DFT results

SnBr2 [C2/m] by r2SCAN+rVV10 => shortest distance from Sn to its first shell of neighbours 2.799 Å, longest distance from Sn to its first shell of neighbours 3.043 Å
Ca2Al4SeS7 [Pm] by DFT-PBEsol => hole mass (harmonic mean over directions) 0.720 m_e, shear modulus (Hill average) 25.01 GPa, Young's modulus (Hill average) 62.90 GPa, highest zone-centre vibration of the computed cell 507.6 cm⁻¹, energy of mixing from CaAl2Se4 and CaAl2S4 in the Cccm structure 4.575 meV/atom, Poisson's ratio (Hill average) 0.257
ZrNbRu2 [Fm-3m] by optB88-vdW => calculated band gap 0.00 eV
cubic Mg2Ge by DFT (LDA) (remark: without LO-TO splitting) => highest zone-center phonon 258 cm⁻¹
Ni3InSn2 [P6/mmm] by DFT-PBEsol => volume 16.8 Å³ per atom
MoW3 [P4/mmm] by AM05 => density of states within about 0.2 eV of the Fermi level 0.479 states/eV per atom, mean Fermi velocity 5.682 10⁵ m/s
Mg2SeTe [R-3m], uniaxially strained by +1% along [1-100] by optB88-vdW => volume 24.2 Å³ per atom
Ta2WNb [F-43m], keeping the Ta2WMo lattice by TPSS => density of states within about 0.2 eV of the Fermi level 0.984 states/eV per atom, mean Fermi velocity 6.524 10⁵ m/s